First-principles data

PBE run on In₂AuYb in Cmcm finished: net spin moment = 0.00 Bohr magnetons per atom
HSEsol run on InBiCs₂Br₆ in P2₁/c finished: theoretical band gap Eg = 1.66 eV